DFT results

We ran r²SCAN on F2 O3 Si2 (space group I4̄2d) and found that its mass density is 1.32 g/cm³, its E_hull (compound itself excluded from the hull) is 26 meV atom⁻¹ and its crystal binding energy relative to isolated atoms is 5.93 eV atom⁻¹. We ran r²SCAN on the Zr-Fe-Ru compound ZrFe₄Ru (space group F4̄3m) and found that its V/N is 13.8 Å3/atom. We ran r²SCAN on Na5TlO4 (space group Pnc2) and found that its heat of formation is -1.31 eV atom⁻¹. We ran r²SCAN on CuScP2Se6 (space group P31c) and found that its heat of formation is -0.61 eV atom⁻¹.